Computed values

W2 adsorbed on the α-cristobalite SiO2(101) surface with 4.9 Si-H groups per nm², unreacted with the surface; HSE06+D3(BJ)//r2SCAN+rVV10 (remark: the same calculation in r2SCAN+rVV10 missed its lab check; rests on an intact structure that is metastable against reacting with the surface); energy of the heaped or upright form less the flat-lying form: 0.02 eV
amorphous indium zinc oxide with an atomic In:Zn ratio of 2:1, O atom (bonded to 4 In; 3.45 Å from the defect) at an O vacancy with one H 3.1 Å away (charge -1; as H on metal; the missing O was bonded to 3 In; the metals nearest to the vacant site are In at 1.5 Å, In at 2.1 Å, In at 2.4 Å, Zn at 2.4 Å and In at 3.6 Å); DFT-r2SCAN (remark: such values missed their lab check; a learned potential made the glass; it may ionize in a larger cell; metals trap two of the electrons, and in HSE06 such forms are almost never as stable as charge +1; includes a lasting rearrangement of the glass); quadrupole coupling C_Q of ¹⁷O: -1.69 MHz; field-gradient asymmetry η: 0.69
the reaction CH3CH2CH3* → CH3CHCH3* + H* on W(110); harmonic transition-state theory on rev-vdW-DF2 (remark: this method missed its lab check on barriers); log10 of the forward rate constant in s⁻¹ (200 °C): 7.3; log10 of the forward rate constant in s⁻¹ (300 °C): 8.1; log10 of the forward rate constant in s⁻¹ (400 °C): 8.8; log10 of the backward rate constant in s⁻¹ (300 °C, per site at unit coverages): 4.5; log10 of the reaction probability per collision from the gas (300 °C): -3.9
cubic Y2O3 (Ia-3, cubic), complex formed by an Al dopant on an Y site and a Zr dopant on an Y site, charge 0, spin 1/2, on the Y site with 6 O at a mean 2.28 Å and the Y site with 6 O at a mean 2.28 Å, about C1 symmetry, nucleus: Zr with 6 O at 2.01 to 2.23 Å, part of the defect, 6.01 Å from the atom with the most spin; r2SCAN on HSE06 geometries; net spin on the atom (in its Voronoi cell): 0.000 electrons
amorphous indium gallium oxide with an atomic In:Ga ratio of 1:1, O atom (bonded to 3 In and 1 Ga; 2.49 Å from the defect) at an O vacancy holding one H (charge -1; as H on metal; the missing O was bonded to 3 In and 1 Ga; nearest metals In at 1.6 Å, Ga at 1.7 Å, In at 2.4 Å, In at 2.4 Å and Ga at 3.6 Å); DFT-r2SCAN (remark: such values missed their lab check; a learned potential made the glass; metals trap two of the electrons, and in HSE06 such forms are almost never as stable as charge +1; the sign means little, as η is near 1); quadrupole coupling C_Q of ¹⁷O: 3.31 MHz; field-gradient asymmetry η: 0.97
Al-terminated Al3Ta(110) with C at the transition state for inward diffusion, 1.4 C atoms/nm², between its most stable site up to 2.15 Å deep and that 2.15 to 5 Å deep; rev-vdW-DF2 (remark: a whole plane shifted sideways, so it may depend on the slab's size); vibrational frequency of C in the fixed host (lower of two modes across the path): 381 cm⁻¹; vibrational frequency of C in the fixed host (higher of two modes across the path): 839 cm⁻¹
clean Ru(0001) surface, surface Ru atom (bonded to 9 Ru, and to C and Ru of the adsorbate; 0.1 Å above the adsorbate-free surface's top heavy atom) beside intact adsorbed RuCp2, coverage 0.99 per nm²; PBEsol ΔSCF on r2SCAN+rVV10 geometries (remark: its lab check passed, but had no case like this; partly dissociated, with a bond stretched by over 18%); core-level Ru 3d5/2 binding energy (from the Fermi level, calibrated to one measured line): 279.86 eV; core-level Ru 3d5/2 binding-energy shift (relative to the substrate's own line): -0.13 eV
amorphous multicomponent oxide with In, Ga and Zn cations in a mole ratio of 2:1:3, Zn atom (bonded to 4 O; 3.94 Å from the defect) at an O vacancy with one H 2.6 Å away (charge -1; as H on metal; the missing O was bonded to 3 In and 1 Zn; the metals nearest to the vacant site are In at 1.8 Å, Zn at 2.3 Å, In at 2.3 Å, In at 2.6 Å and Zn at 2.8 Å); DFT-r2SCAN (remark: not checked against measurements; a learned potential made the glass; it may ionize in a larger cell; metals trap two of the electrons, and in HSE06 such forms are almost never as stable as charge +1; without the cell's charged background, about 0.2 eV higher per unit of positive charge; with the core hole its sign may differ); initial-state Zn 1s binding-energy shift (relative to its element's mean in the defect-free film): 0.17 eV; initial-state Zn 1s binding-energy shift (relative to the same atom without the defect): 0.05 eV
aqueous hydrolysis of the silicon model compound Si(SiH3)(OH)2-SiH3 at the Si-Si bond, 2 further explicit waters, in pure water, an alternative to the lowest path found, direct path with no adduct; LC-ωPBE-D3(BJ)/SMD//B3LYP-D4 (remark: this method missed its lab check); Gibbs energy barrier at 25 °C (largest rise from the reactants or any minimum reached first): 115.4 kJ/mol
monoclinic Ga2O3, W dopant on a Ga site, charge 0, spin 3/2, on the Ga site with 6 O at a mean 2.00 Å, about Cs symmetry, nucleus: O with 2 Ga at 1.82 Å and 1 W at 2.07 Å, 2.07 Å from the atom with the most spin; DFT-HSE06; principal ¹⁷O hyperfine value (smallest in size): 1.82 MHz; principal ¹⁷O hyperfine value (middle in size): -2.22 MHz; principal ¹⁷O hyperfine value (largest in size): 4.86 MHz; core-polarization part of the isotropic ¹⁷O hyperfine coupling: 1.85 MHz
NbC (Fm-3m), Pd migration by the vacancy mechanism, on C's site, paired with a vacancy of C; DFT-r2SCAN; Bader charge of Pd (in the lowest state): -1.02 e; magnetic moment of Pd (in the lowest state): 0 μB; relaxation volume (in the lowest state): 12.6 Å³; shortest Pd-Nb distance (in the lowest state): 2.48 Å; shortest Pd-C distance (in the lowest state): 3.17 Å
short-circuited Ru(0001)/Pca2_1-Hf0.5Zr0.5O2(111)/Ru(0001) heterostructure, 6 cation planes thick, ordered alloy, hcp Ru strained to fit the film, abrupt single-domain model, polarization counted from cubic fluorite, with Mo in place of the metal of the electrode's first plane at its top interface, polarized away from the top interface, at the interface that the polarization points toward; r2SCAN+rVV10 (remark: not checked against measurements); areal density of contacts from the film's O to the electrode's Ru: 6.6 per nm²; shortest length of contacts from the film's O to the electrode's Ru: 2.04 Å; mean length of contacts from the film's O to the electrode's Ru: 2.09 Å; areal density of contacts from the film's Zr to the electrode's Ru: 17.7 per nm²; shortest length of contacts from the film's Zr to the electrode's Ru: 2.93 Å; mean length of contacts from the film's Zr to the electrode's Ru: 3.37 Å
gas-phase abstraction Ta((CH3)3CN)(N(CH3)2)3 + OH → Ta(CH3C(CH2)(CH3)N)(N(CH3)2)3 + H2O; transition-state theory with Eckart tunneling on PW6B95-D3(BJ)//ωB97X-D3(BJ) (remark: not checked against measurements; overstated, as the saddle lies below the reactants; the pair may be trapped as a complex); log10 of the rate constant in cm³ molecule⁻¹ s⁻¹ (100 °C, high-pressure limit): -11.2; log10 of the rate constant in cm³ molecule⁻¹ s⁻¹ (200 °C, high-pressure limit): -11.6; log10 of the rate constant in cm³ molecule⁻¹ s⁻¹ (300 °C, high-pressure limit): -11.8; log10 of the rate constant in cm³ molecule⁻¹ s⁻¹ (400 °C, high-pressure limit): -11.9
clean Mo(110) surface, Ti atom (bonded to 4 F, and to Mo of the surface) of intact adsorbed TiF4, coverage 0.89 per nm²; r2SCAN on r2SCAN+rVV10 geometries; Bader charge of Ti (ground state): 1.89 e; Bader charge of Ti (with the core hole, counting its charge): 1.52 e; adsorbate's gain of Bader electrons with the core hole (which overstates the charge transfer): 1.23
HfO2 (Pca21), W on Hf's site, charge -1, spin 3/2, about C1 symmetry, nucleus: Hf with 7 O at 2.05 to 2.22 Å, 3.4 Å from the atom with the most spin; DD-PBE0 on HSE06 geometries (remark: the electron may be partly the host's own); net spin on the atom (in its Voronoi cell): 0.006 electrons
amorphous gallium zinc oxide with an atomic Ga:Zn ratio of 1:1, O atom (bonded to 2 Ga and 1 Zn; 2.34 Å from the defect) at an O vacancy (charge 0; the missing O was bonded to 1 Ga and 3 Zn; nearest metals Zn at 1.4 Å, Zn at 1.8 Å, Zn at 2.1 Å, Ga at 2.2 Å and Ga at 3.5 Å); LAK on r2SCAN geometries (remark: such values missed their lab check; a learned potential made the glass); quadrupole coupling C_Q of ¹⁷O: 4.40 MHz
bare Si(001) slab with the (2×1) reconstruction, band of the scissor of GeH2 bonded to Ge (mixed with the scissor of GeH2 bonded to two Ge; one mode per cell) at the reacting site after the step Ge2H6(g) → Ge2H5* + H* (at neighbouring atoms of two dimers in one row (bare Si and bare Ge)), 2.4 nm² cell; r2SCAN+rVV10 (remark: the product may have lower forms); share of the named motion in the band: 69 %
amorphous indium gallium oxide with an atomic In:Ga ratio of 1:5, O atom (bonded to 1 In and 3 Ga; to 1 In and 2 Ga without the defect; 2.97 Å from the defect) at interstitial H (charge -1; as a hydroxyl; nearest metals Ga at 2.3 Å, Ga at 2.5 Å, Ga at 2.6 Å, Ga at 2.7 Å and Ga at 2.9 Å); HSE06 on r2SCAN geometries (remark: such values missed their lab check; a learned potential made the glass; metals trap two of the electrons, and in HSE06 such forms are almost never as stable as charge +1; includes a lasting rearrangement of the glass); quadrupole coupling C_Q of ¹⁷O: 3.96 MHz
Al(C5H5)Cl2* → AlCl2* + C5H5* over Al/Co-terminated CoAl(110); r2SCAN+rVV10//rev-vdW-DF2 (remark: the same calculation in rev-vdW-DF2 missed its lab check; an adsorbate's ring lies on the surface, and has nearly left its metal; the energy of spin polarization is rev-vdW-DF2's; the slab's lower magnetic state isn't used); activation barrier from the adsorbed reactant: 0.75 eV
AlH(CH3)(ads) on (Al,Ni)-terminated NiAl(110) (Ni precoverage = 22.4 atoms/nm²), 0.94 nm² cell; rev-vdW-DF2 (remark: an adsorbed state may be short-lived); net Bader charge on the adsorbate: 0.90 e; work function change on adsorption: -0.25 eV; highest harmonic wavenumber of the adsorbate: 3028 cm-1
ordered Ga0.5Al0.5Sb (P-4m2, tetragonal), interstitial P atom, an ordered alloy; r2SCAN+rVV10; distance from the P atom to its nearest neighbour, Ga (charge +1): 2.28 Å; distance from the P atom to its nearest neighbour, Ga (charge 0): 2.35 Å; distance from the P atom to its nearest neighbour, Ga (charge -1): 2.31 Å
single W atom adsorbed on the bare (-111) surface of monoclinic ZrO2, unreacted with the surface; HSE06+D3(BJ)//r2SCAN+rVV10 (remark: the same calculation in r2SCAN+rVV10 missed its lab check; rests on an intact structure that is metastable against reacting with the surface); binding energy against the free atom (positive if bound): 2.44 eV
wurtzite GaN (P6_3mc, hexagonal), complex formed by an interstitial F atom and an interstitial F atom, charge -1, Cs symmetry, local vibrational mode: the 2nd highest of 4 found about its light atoms, shared by the defect's F and F, in a phonon gap; RPBE at r2SCAN's lattice (remark: its lab check passed, but had no case like this); harmonic wavenumber: 453 cm-1
second transition state in the aqueous cleavage of the Si-O bond of SiF3-OHf(OH)3 (a cluster model of a silicate of Hf) by F⁻, 3 further explicit waters, etchant at 1 mol/L, associative path; at this point: 2 H transfers; B3LYP-D4/C-PCM; Si-O distance (bond to the leaving group): 1.639 Å; magnitude of the imaginary frequency: 802 cm-1